Task: estimate the r2SCAN result for the (0001) surface of Ru3Ir (space group R-3m).
Answer: E<sub>ad</sub> (intact H<sub>2</sub>O, r2SCAN) -0.38 eV

Task: estimate the r2SCAN result for the τ-Ni<sub>21</sub>B<sub>6</sub>Sb<sub>2</sub>(100) surface.
Answer: E<sub>ad</sub> (intact H<sub>2</sub>O, r2SCAN) -0.61 eV